DFT results

Compound	Space group	Theory	Energy of formation [eV per atom]
Rb2NaMgCl5	Cmc21	r2SCAN+rVV10	-2.20
monoclinic C₁₀H₈N₂O₈	P2₁/c	r2SCAN+rVV10	-0.51
Ba6CuAu	P-31c	DFT (r2SCAN)	-0.21
CsSi2BO6	I41/acd	DFT (r2SCAN)	-2.86
trigonal CsNaPuCl₆	P3̄1c	r2SCAN+U	-2.15
Sc3CoCu2	Cmmm	DFT (r2SCAN)	-0.28
orthorhombic PbCuO₂Cl	Cmcm	r2SCAN+U	-1.01
Y2Ni2B2CN	P4mm	DFT (r2SCAN)	-0.91